monoclinic ZrO2 in P21/c, Au_Zr center, N↑ − N↓ equivalent to 1 μB at q = -4 and 0 μB at q = -5 by DD-r²SCAN (remark: it has rearranged away from the named sites; one charge is never the lowest (negative U); an unsure charge correction; the host also self-traps holes; such barriers missed their lab check, and real ones can be far lower) → non-radiative hole-capture barrier by Marcus theory, starting from charge state -5 1.81 eV
3C-SiC in F-43m, Pt_Si center, N↑ − N↓ equivalent to 1 μB at q = +1 and 2 μB at q = 0 by DFT (r2SCAN) (remark: the spin is unsure; the carrier changes its orbital on the way; such barriers missed their lab check, and real ones can be far lower) → Marcus barrier for conduction-band electron capture by the +1 charge state 0.28 eV, non-radiative hole-capture barrier by Marcus theory, starting from charge state 0 0.42 eV
hexagonal La2O3 in P-3m1, C on O's site, net spin 1 μB at charge +3 and 2 μB at charge +2, in a metastable form at charge +2 by HISS (remark: one charge is never the lowest (negative U); a lower electronic state was found; the carrier changes its orbital on the way; such barriers missed their lab check, and real ones can be far lower) → Marcus barrier for conduction-band electron capture by the +3 charge state 0.00 eV
monoclinic HfO2 in P21/c, Y on Hf's site next to a vacancy of O, on the O site with 3 Hf neighbours at a mean 2.08 Å, net spin 0 μB at charge +1 and 1 μB at charge 0, in a metastable form at charge 0 by hybrid DFT (HSE06) (remark: such barriers missed their lab check, and real ones can be far lower) → Marcus barrier for conduction-band electron capture by the +1 charge state 0.05 eV
ordered Hf0.5Zr0.5O2 in Pc, (V_O + V_Zr) complex, on the O sublattice with 1 Hf and 2 Zr neighbours, average bond length 2.11 Å, total magnetization 1 μB for q = +1 and 0 μB for q = 0, in a metastable structure at q = +1 by DFT (r2SCAN) (remark: from an extrapolated curve; such barriers missed their lab check, and real ones can be far lower) → Marcus barrier for conduction-band electron capture by the +1 charge state 2.44 eV
monoclinic Ga2O3, (Hf_Ga + V_Ga) complex, 4-fold O-coordinated Ga site (mean distance 1.84 Å) and 4-fold O-coordinated Ga site (mean distance 1.84 Å), total magnetic moment 2 μB for q = +2 and 1 μB for q = +1 by DD-r²SCAN (remark: one charge is never the lowest (negative U); the pair isn't bound at some charges; the carrier changes its orbital on the way; one vibration describes it poorly; such barriers missed their lab check, and real ones can be far lower) → Marcus barrier for conduction-band electron capture by the +2 charge state 0.23 eV
beta-Si3N4 in P63/m, C on Si's site next to Ti on Si's site, net spin 0 μB at charge 0 and 1 μB at charge -1, in a metastable form at charge 0 by DFT (r2SCAN) (remark: such barriers missed their lab check, and real ones can be far lower) → Marcus barrier for conduction-band electron capture by the 0 charge state 1.14 eV, hole capture barrier Eb (classical, CCD, initial charge state q = -1) 1.92 eV, non-radiative hole-capture barrier by Marcus theory, starting from charge state -1 1.92 eV
Al1 N1, Pd_Al center, N↑ − N↓ equivalent to 2 μB at q = -1 and 1 μB at q = -2 by DD-r²SCAN (remark: such barriers missed their lab check, and real ones can be far lower) → Marcus barrier for conduction-band electron capture by the -1 charge state 1.37 eV
Si, (Ge_Si + N_i) complex, overall spin moment 1 μB when the defect charge is 0, 0 μB when it is -1, metastable arrangement when it is 0 by DD-r²SCAN (remark: other motions may carry the capture; such barriers missed their lab check, and real ones can be far lower) → non-radiative hole-capture barrier by Marcus theory, starting from charge state -1 0.08 eV
As1 Ga1, Ga_As center, N↑ − N↓ equivalent to 0 μB at q = 0 and 1 μB at q = -1 by HISS (remark: the spin is unsure; such barriers missed their lab check, and real ones can be far lower) → Marcus barrier for conduction-band electron capture by the 0 charge state 0.22 eV, non-radiative hole-capture barrier by Marcus theory, starting from charge state -1 0.01 eV
α-quartz SiO2 in P3221, Al on Si's site next to Zr on Si's site, net spin 1 μB at charge 0 and 0 μB at charge -1 by HISS (remark: the pair isn't bound at some charges; such barriers missed their lab check, and real ones can be far lower) → non-radiative hole-capture barrier by Marcus theory, starting from charge state -1 0.07 eV
Al1 As1, Cr_Al center, N↑ − N↓ equivalent to 3 μB at q = 0 and 4 μB at q = -1 by hybrid DFT (HSE06) (remark: such barriers missed their lab check, and real ones can be far lower) → Marcus barrier for conduction-band electron capture by the 0 charge state 1.10 eV, non-radiative hole-capture barrier by Marcus theory, starting from charge state -1 0.84 eV
Ga1 N1, (Si_Ga + V_Ga) complex, N↑ − N↓ equivalent to 1 μB at q = +1 and 2 μB at q = 0 by hybrid DFT (HSE06) (remark: the spin is unsure; may be a broken-symmetry spin state; the carrier's state changes on the way, so the curve is extrapolated; the carrier changes its orbital on the way; such barriers missed their lab check, and real ones can be far lower) → Marcus barrier for conduction-band electron capture by the +1 charge state 1.37 eV
rutile TiO2, Hg_Ti center, N↑ − N↓ equivalent to 1 μB at q = -1 and 0 μB at q = -2 by DFT (r2SCAN) (remark: one charge is never the lowest (negative U); depends on the cell's size; from an extrapolated curve; such barriers missed their lab check, and real ones can be far lower) → Marcus barrier for conduction-band electron capture by the -1 charge state 0.51 eV
B1 N1 in F-43m, Mg_B center, N↑ − N↓ equivalent to 2 μB at q = +1 and 1 μB at q = 0 by hybrid DFT (HSE06) (remark: the carrier changes its orbital on the way; from an extrapolated curve; such barriers missed their lab check, and real ones can be far lower) → non-radiative hole-capture barrier by Marcus theory, starting from charge state 0 0.05 eV